Simulation summary

According to r²SCAN+rVV10, monoclinic Ga₂Au₃Te₄ (No. 15) has a shortest Au–Ga bond length of 2.45 Å and a shortest Au–Te bond length of 2.65 Å.

According to r²SCAN+U shifted to the HSE06 gap, Rb2CaVF6 (Fm-3m) has a refractive index extrapolated to infinite wavelength of 1.49, an optical dielectric constant of 2.23, an index of refraction at 589 nm of 1.50, an Abbe number of 78, a photon energy at which the direct absorption coefficient reaches 1 μm⁻¹ of 5.50 eV and a calculated absorption onset energy minus bandgap of 2.00 eV.

At the r²SCAN+rVV10 level, rock-salt TlBr (Fm-3m) shows an elastic shear modulus of 6.6 GPa, an elastic modulus of 18.0 GPa, a negative ratio of transverse to axial strain of 0.36, a density ρ of 6.56 g/cm³, a bulk modulus B of 22.1 GPa and a universal elastic anisotropy index of 13. Measurements on TlBr (Pm-3m) find a shear modulus of 8.8 GPa, a Young's modulus of 24 GPa, a Poisson's ratio of 0.32, a density of 7.57 g/cm³ (single crystal, 293 K) and a bulk modulus of 22.4 GPa (adiabatic).

At the DFT-r2SCAN level, monoclinic ZrCu₂Na₂S₄ (No. 12) shows an elastic shear modulus of 22.8 GPa, an elastic modulus of 60.0 GPa, a negative ratio of transverse to axial strain of 0.31, a density ρ of 3.91 g/cm³, a bulk modulus B of 52.7 GPa and a universal elastic anisotropy index of 3.0.

According to DFT-r2SCAN, orthorhombic ordered Ge₀.₅Si₀.₅ (No. 51) has an elastic constant C44 of 75.2 GPa, an elastic constant C55 of 75.3 GPa and an elastic constant C66 of 47.6 GPa.

At the DFT-r2SCAN level, Dy2ZrS5 (Pnma) shows an electron DOS effective mass of 0.86 m₀, an effective density of states in the conduction band at room temperature of 2e+19 per cm³, an energy separation between the two lowest conduction bands of 0.30 eV, a hole effective mass of 0.70 m₀, a density of states effective mass of holes of 0.67 m₀ and an effective density of states in the valence band at room temperature of 1.4e+19 per cm³.

According to r²SCAN+U+rVV10, monoclinic Fe₂HgBr₈ (No. 12) has an electron effective mass along the c axis of 2.8 m₀.

At the r²SCAN+U level, rhombohedral CeLi₂RbBr₆ (No. 148) shows a shortest Li–Br bond length of 2.74 Å, a shortest Ce–Br bond length of 2.92 Å and a shortest Rb–Br bond length of 3.46 Å.